Calculated properties

Crystal, Symmetry, Functional, Remark, Result, experiment
Y2O3, R-3c, PBEsol, -, mean electronic dielectric constant ε∞ 4.221; orientationally averaged refractive index in the long-wavelength limit 2.054; ne − no -0.058, "Y2O3 (Ia-3): electronic permittivity 3.64, refractive index 1.92 (mean index)"
YSc3InN5, Imm2, PBEsol, doubtful, mean electronic dielectric constant ε∞ 10.55; orientationally averaged refractive index in the long-wavelength limit 3.248, -
ZnCd5S6, P31m, PBEsol, doubtful, mean electronic dielectric constant ε∞ 6.254; orientationally averaged refractive index in the long-wavelength limit 2.501, -
ordered ZnTe0.25S0.75, P-43m, PBE, doubtful, mean electronic dielectric constant ε∞ 6.818, -
Ge4SnSiN8, R3m, PBE, -, mean electronic dielectric constant ε∞ 7.036, -
GaBAl4N6, Cm, PBE, -, mean electronic dielectric constant ε∞ 4.896, -
YInScAlO6, R3, PBEsol, -, mean electronic dielectric constant ε∞ 4.490; orientationally averaged refractive index in the long-wavelength limit 2.119; ne − no -0.074, -
NaNbO3, R3c, PBEsol, -, mean electronic dielectric constant ε∞ 5.417; orientationally averaged refractive index in the long-wavelength limit 2.328; ne − no -0.066, -
ScInN2, P4/mmm, LDA, doubtful, mean electronic dielectric constant ε∞ 11.05; orientationally averaged refractive index in the long-wavelength limit 3.325, -
SnC2SiO8, Imm2, PBEsol, -, mean electronic dielectric constant ε∞ 3.153; orientationally averaged refractive index in the long-wavelength limit 1.776, -
CdSnO3, R32, PBEsol, doubtful, mean electronic dielectric constant ε∞ 5.375, -
γ-Si2GeN4, -, PBEsol, -, mean electronic dielectric constant ε∞ 5.712; orientationally averaged refractive index in the long-wavelength limit 2.390; ne − no 0.000, -